Compound, Case, Method, Remark, Initial-state Zn 1s binding-energy shift (relative to its element's mean in the defect-free film) [eV], Initial-state Zn 1s binding-energy shift (relative to the same atom without the defect) [eV]
amorphous gallium zinc oxide with an atomic Ga:Zn ratio of 2:1, "Zn atom (bonded to 4 O; 3.34 Å from the defect) at interstitial H (charge +1; as a hydroxyl; nearest metals Ga at 2.4 Å, Zn at 2.5 Å, Ga at 2.5 Å, Ga at 2.6 Å and Zn at 3.3 Å)", DFT (r2SCAN), "not checked against measurements; a learned potential made the glass; without the cell's charged background, about 0.2 eV higher per unit of positive charge; with the core hole its sign may differ", 0.06, 0.22
amorphous indium zinc oxide with an atomic In:Zn ratio of 1:2, "Zn atom (bonded to 4 O; 2.81 Å from the defect) at interstitial H (charge -1; as H on metal; nearest metals Zn at 1.6 Å, Zn at 1.7 Å, In at 2.8 Å, Zn at 2.8 Å and Zn at 3.3 Å)", DFT (r2SCAN), "not checked against measurements; a learned potential made the glass; usually not the lowest form at this charge; without the cell's charged background, about 0.2 eV higher per unit of positive charge; with the core hole its sign may differ", 0.06, -0.01
amorphous gallium zinc oxide with an atomic Ga:Zn ratio of 1:5, "Zn atom (bonded to 4 O; 3.75 Å from the defect) at an O vacancy holding one H (charge -1; as H on metal; the missing O was bonded to 4 Zn; nearest metals Zn at 1.6 Å, Zn at 1.7 Å, Zn at 1.7 Å, Zn at 2.2 Å and Zn at 3.5 Å)", DFT (r2SCAN), "not checked against measurements; a learned potential made the glass; metals trap two of the electrons, and in HSE06 such forms are almost never as stable as charge +1; without the cell's charged background, about 0.2 eV higher per unit of positive charge; with the core hole its sign may differ", 0.07, -0.03
amorphous In-Ga-Zn oxide (In:Ga:Zn = 1:3:6), "Zn atom (bonded to 3 O; to 4 O without the defect; 1.72 Å from the defect) at an O vacancy with one H 2.9 Å away (charge -1; as H on metal; the missing O was bonded to 1 Ga and 3 Zn; the metals nearest to the vacant site are Zn at 1.7 Å, Ga at 1.7 Å, Zn at 1.7 Å, Zn at 2.6 Å and Zn at 2.9 Å)", DFT (r2SCAN), "not checked against measurements; a learned potential made the glass; metals trap two of the electrons, and in HSE06 such forms are almost never as stable as charge +1; without the cell's charged background, about 0.2 eV higher per unit of positive charge; with the core hole its sign may differ", 0.84, 0.74